First-principles data

Formula & Symmetry & Method & Result \\
\hline
Ti-Nb-Cu-Zn compound Ti₂NbCu₂Zn₅ & P4/mbm, tetragonal & r2SCAN meta-GGA & Ti 3d PDOS per atom integrated over occupied states 3.1; titanium 3d band centre (filled states only, Fermi level at zero) -1.67 eV; Nb 4d PDOS per atom integrated over occupied states 5.0; niobium 4d band centre (filled states only, Fermi level at zero) -1.90 eV; Cu 3d PDOS per atom integrated over occupied states 9.7; copper 3d band centre (filled states only, Fermi level at zero) -3.99 eV \\
Y3Co2Ag & P4/mmm & r2SCAN meta-GGA & free-carrier plasma frequency 3.26 eV; r.m.s. Fermi speed 4.28 ×10⁵ m/s; ρ_0 × λ 21.0 ×10⁻¹⁶ Ω m²; smallest principal plasma frequency 1.88 eV; maximum plasma frequency 3.77 eV; resistivity–mean free path product along the best axis 16.2 ×10⁻¹⁶ Ω m² \\